Simulation summary

compound, space group, method, bulk modulus [GPa]
NiAs-type CuSn, -, DFT (r2SCAN), 90
Ir4 Sc5 Si10, "P4/mbm, no. 127", DFT (r2SCAN), 153
As1 Rh2, "Fm-3m, no. 225", DFT (r2SCAN), 211
MgCu3Zn2, P63/mmc, DFT (r2SCAN), 101